DFT results

- Sc₃Pd₂Si₄ [C2/m, no. 12]: r2SCAN permittivity at 633 nm (ε1) 3.9, permittivity at 633 nm (ε2) 20